First-principles data

formula, system, theory, remark, wave number (harmonic) [1/cm]
(101)-oriented alpha-cristobalite SiO₂ with 4.9 Q3 Si-OH surface sites per nm², "loss peak (mostly the O-H stretch of weakly hydrogen-bonded OH bonded to Si; the lower in wavenumber of 2 such) in the infrared difference spectrum (after less before, reacting groups only, field normal to the surface, 20 cm-1 line width) of the step O-H* + Hf(OEt)4 → O-Hf(OEt)3* + EtOH, in-plane cell area of 1.6 nm²", r2SCAN+rVV10, such values missed their lab check in r2SCAN+rVV10; the product may have lower forms, 3699